First-principles data

Calculations on the scandium-vacancy pair (Sc_Hf–v_O) in monoclinic hafnium dioxide (charge +2, spin 1/2, on the O site with 3 Hf at a mean 2.08 Å, about C1 symmetry, nucleus: O with 1 Sc at 2.17 Å and 2 Hf at 2.19 to 2.31 Å, with the most spin) with r2SCAN on HSE06 geometries (remark: in a test radical the isotropic part was over 25% off the all-electron value) yield a ¹⁷O A_iso of -81.3 MHz and an axial component of the ¹⁷O hyperfine tensor, (A∥ − A_iso)/2 of -102 MHz.